First-principles data

According to optPBE-vdW, titanium copper germanide (Ti₂CuGe) (space group No. 123) has a lowest optical phonon at the zone centre (negative if imaginary) of 114.9 cm⁻¹.
According to HSE06+D3(BJ), HfTe₂S (space group No. 11) has a lowest optical phonon at the zone centre (negative if imaginary) of 62.24 cm⁻¹.